Computed values

Crystal & System & Method & Remark & Result \\
\hline
amorphous Si:H at 10 at.% H concentration (cell composition H$_{12}$Si$_{108}$) & reaction Si-H + HF → Si-F + H2 of one molecule with one Si-H bond, at one 1.5 Å bond picked as typical, with the attacked Si bonded to H at 1.50, Si at 2.35, Si at 2.36 and Si at 2.36 Å, and the leaving H to 1 Si, at the transition state & r2SCAN+rVV10 & a learned potential made the glass & Bader charge on the attacked Si atom 0.45 e; net Bader charge on the departing H -0.44 e; Bader effective charge of the F atom originating from the molecule -0.79 e; Bader charge q(H) of the transferred atom 0.36 e \\
amorphous SiO2 with one OH group to six Si (modelled as Si36O75H6) & reaction Si-O + HF → Si-F + H-O of one molecule with one Si-O bond, at one 1.62 Å bond picked as typical, with the attacked Si bonded to 4 O, and the leaving O to 2 Si at an angle of 142° to the bond, with the molecule beside it, before it reacts & r2SCAN+rVV10 & the glass is a bond-switching model & Bader charge on the attacked Si atom 3.25 e; net Bader charge on the departing O -1.63 e; Bader effective charge of the F atom originating from the molecule -0.80 e; Bader charge q(H) of the transferred atom 0.75 e \\
amorphous hydrogenated silicon carbonitride (a-SiCN:H) containing 39 at.% hydrogen (Si$_{36}$N$_{22}$C$_{28}$H$_{54}$ model) & reaction Si-H + H2O → Si-OH + H2 of one molecule with one Si-H bond, at one 1.49 Å bond picked as typical, with the attacked Si bonded to 1 H and 3 C, and the leaving H to 1 Si, with the molecule beside it, before it reacts & r2SCAN+rVV10 & the glass is a bond-switching model & Bader charge on the attacked Si atom 2.74 e; net Bader charge on the departing H -0.68 e; Bader effective charge of the O atom originating from the molecule -1.25 e; Bader charge q(H) of the transferred atom 0.61 e \\
Si$_{44}$N$_{62}$H$_{26}$ model of a-SiN:H with 20% hydrogen content & reaction Si-H + HBr → Si-Br + H2 of one molecule with one Si-H bond, at one 1.48 Å bond picked as typical, with the attacked Si bonded to 1 H and 3 N, and the leaving H to 1 Si, before the molecule comes & r2SCAN+rVV10 & the glass is a bond-switching model & Bader charge on the attacked Si atom 2.99 e; net Bader charge on the departing H -0.68 e \\
ordinary-density a-SiO$_2$ constructed with a bond-switching algorithm & reaction Si-O + H2O → Si-OH + H-O of one molecule with one Si-O bond, transition state for one 1.63 Å Si–O bond chosen for a low TS energy, attacked Si bonded to 4 O, leaving O bonded to 2 Si with a bond angle of 130° & r2SCAN+rVV10 & the glass is a bond-switching model & Bader charge on the attacked Si atom 3.27 e; net Bader charge on the departing O -1.55 e; Bader effective charge of the O atom originating from the molecule -1.43 e; Bader charge q(H) of the transferred atom 0.67 e \\
Na$_2$Si$_2$O$_5$ (amorphous) & reaction Si-O + H2O → Si-OH + H-O of one molecule with one Si-O bond, at one 1.67 Å bond picked for a low product, with the attacked Si bonded to 4 O, and the leaving O to 2 Si and 1 Na at angles of 92° and 150° to the bond, before the molecule comes & r2SCAN+rVV10 & a learned potential made the glass & Bader charge on the attacked Si atom 3.20 e; net Bader charge on the departing O -1.66 e \\
amorphous SiO_x (x = 1.75) in a supercell of composition Si$_{40}$O$_{70}$ & reaction Si-Si + HF → Si-F + H-Si of one molecule with one Si-Si bond, at one 2.32 Å bond picked as typical, with the attacked Si bonded to 3 O and 1 Si, and the leaving Si to 2 O and 2 Si at angles of 106°, 106° and 117° to the bond, at the transition state & r2SCAN+rVV10 & the glass is a bond-switching model; other bonds change too & Bader charge on the attacked Si atom 3.06 e; net Bader charge on the departing Si 1.99 e; Bader effective charge of the F atom originating from the molecule -0.73 e; Bader charge q(H) of the transferred atom -0.49 e \\
porous organosilicate glass (SiCOH) with two methyl groups to three Si (modelled as Si27C18O45H54) & reaction Si-O + H2 → Si-H + H-O of one molecule with one Si-O bond, at one 1.64 Å bond picked for a low transition state and for a low product, with the attacked Si bonded to 3 O and 1 C, and the leaving O to 2 Si at an angle of 128° to the bond, in the product & r2SCAN+rVV10 & the glass is a bond-switching model & Bader charge on the attacked Si atom 3.02 e; net Bader charge on the departing O -1.48 e; Bader charge of the molecule's attacking hydrogen -0.66 e; Bader charge q(H) of the transferred atom 0.67 e \\
amorphous hydrogenated silicon carbide (a-SiC:H) containing 42 at.% hydrogen (Si$_{40}$C$_{44}$H$_{60}$ model) & reaction Si-CH3 + HCl → Si-Cl + CH4 of one molecule with one Si-CH3 bond, at one 1.87 Å bond picked for a low transition state, with the attacked Si bonded to 1 H and 3 C, and the leaving C to 3 H and 1 Si at angles of 107°, 112° and 114° to the bond, at the transition state & r2SCAN+rVV10 & the glass is a bond-switching model & Bader charge on the attacked Si atom 2.58 e; net Bader charge on the departing C -0.21 e; Bader effective charge of the Cl atom originating from the molecule -0.79 e; Bader charge q(H) of the transferred atom 0.03 e \\
organosilicate glass (SiCOH) with one methyl group to three Si (modelled as Si30C10O55H30) & reaction Si-O + H2 → Si-H + H-O of one molecule with one Si-O bond, at one 1.63 Å bond picked for a low product, with the attacked Si bonded to 3 O and 1 C, and the leaving O to 2 Si at an angle of 145° to the bond, before the molecule comes & r2SCAN+rVV10 & the glass is a bond-switching model & Bader charge on the attacked Si atom 3.16 e; net Bader charge on the departing O -1.64 e \\
Si$_3$N$_4$ (amorphous) & reaction Si-N + NH3 → Si-NH2 + H-N of one molecule with one Si-N bond, at one 1.8 Å bond picked for a low transition state, with the attacked Si bonded to 4 N, and the leaving N to 3 Si at angles of 114° and 115° to the bond, before the molecule comes & r2SCAN+rVV10 & a learned potential made the glass & Bader charge on the attacked Si atom 3.08 e; net Bader charge on the departing N -2.29 e \\
FSG dielectric (SiOF) with [F] = 7 at.% (Si$_{36}$F$_8$O$_{68}$) & reaction Si-F + H2O → Si-OH + HF of one molecule with one Si-F bond, at one 1.58 Å bond picked as typical, with the attacked Si bonded to F at 1.58, O at 1.60, O at 1.60 and O at 1.63 Å, and the leaving F to 1 Si, at the transition state & r2SCAN+rVV10 & the glass is a bond-switching model & Bader charge on the attacked Si atom 3.26 e; net Bader charge on the departing F -0.79 e; Bader effective charge of the O atom originating from the molecule -1.38 e; Bader charge q(H) of the transferred atom 0.69 e \\
organosilicate glass (SiCOH) with 25% of its bridges as Si-CH$_2$-Si (Si$_{32}$C$_{16}$O$_{48}$H$_{32}$ model) & reaction Si-C + HCl → Si-Cl + H-C of one molecule with one Si-C bond, transition state for one representative 1.84 Å Si–C bond, attacked Si coordinated by 3 O and 1 C, leaving C by 2 H and 2 Si at 105°, 106° and 132° to that bond & r2SCAN+rVV10 & the glass is a bond-switching model & Bader charge on the attacked Si atom 3.14 e; net Bader charge on the departing C -1.07 e; Bader effective charge of the Cl atom originating from the molecule -0.75 e; Bader charge q(H) of the transferred atom 0.16 e \\
a-SiOCN (11 at.% H, Si$_{40}$O$_{40}$N$_{18}$C$_{10}$H$_{14}$ supercell) & reaction Si-C + H2 → Si-H + H-C of one molecule with one Si-C bond, at one 1.99 Å bond picked for a low transition state, with the attacked Si bonded to 2 O, 1 N and 1 C, and the leaving C to 4 Si at angles of 101°, 109° and 119° to the bond, before the molecule comes & r2SCAN+rVV10 & the glass is a bond-switching model & Bader charge on the attacked Si atom 3.05 e; net Bader charge on the departing C -2.67 e \\
amorphous carbon-doped silicon oxide (SiCOH) with a methyl/Si molar ratio of unity (represented by Si$_{22}$C$_{22}$O$_{33}$H$_{66}$) & reaction Si-CH3 + H2O → Si-OH + CH4 of one molecule with one Si-CH3 bond, at one 1.84 Å bond picked for a low transition state, with the attacked Si bonded to 3 O and 1 C, and the leaving C to 3 H and 1 Si at angles of 111°, 111° and 112° to the bond, before the molecule comes & r2SCAN+rVV10 & the glass is a bond-switching model & Bader charge on the attacked Si atom 3.14 e; net Bader charge on the departing C -0.73 e \\
a-SiBCN (8 at.% H, Si$_{28}$B$_{24}$N$_{54}$C$_8$H$_{10}$ supercell) & reaction Si-N + H2O → Si-OH + H-N of one molecule with one Si-N bond, encounter complex before reaction at one 1.84 Å bond selected for a low-lying TS, attacked Si centre with 4 N ligands, departing N linked to 3 Si at 108° and 129° to that bond & r2SCAN+rVV10 & the glass is a bond-switching model & Bader charge on the attacked Si atom 3.07 e; net Bader charge on the departing N -2.27 e; Bader effective charge of the O atom originating from the molecule -1.29 e; Bader charge q(H) of the transferred atom 0.65 e \\
hydrogenated amorphous silicon carbonitride (SiCN:H) with 21% H (modelled as Si46N32C26H28) & reaction Si-C + NH3 → Si-NH2 + H-C of one molecule with one Si-C bond, at one 1.9 Å bond picked as typical, with the attacked Si bonded to 2 N and 2 C, and the leaving C to 2 H and 2 Si at angles of 107°, 110° and 112° to the bond, at the transition state & r2SCAN+rVV10 & the glass is a bond-switching model; the highest of 2 saddles; a higher saddle may lie on the way & Bader charge on the attacked Si atom 2.98 e; net Bader charge on the departing C -1.15 e; Bader effective charge of the N atom originating from the molecule -1.56 e; Bader charge q(H) of the transferred atom 0.48 e \\